monoclinic HfO<sub>2</sub>, defect pair of S substituting for O and Ta substituting for Hf (S<sub>O</sub>–Ta<sub>Hf</sub>), charge 0, spin 1/2, on the O site with 3 Hf at a mean 2.08 Å, about C1 symmetry by DD-PBE0 on HSE06 geometries -> total spin population on the Hf atoms 0.08 electrons, total spin population on the O atoms 0.23 electrons, total spin population on the S atoms 0.03 electrons, total spin population on the Ta atoms 0.66 electrons